Crystal & Space group & Theory & Volume [Å³/atom] \\
\hline
Ta8Ni & I4/mmm & EAM (force field) & 17 \\